half-Heusler NbIrGe (F-43m, #216), neutral lithium interstitial defect, periodic cell with 24 atoms; WC (remark: doubtful); total spin moment per cell: 0.001 Bohr magnetons; largest atomic spin magnetic moment: 0.000 Bohr magnetons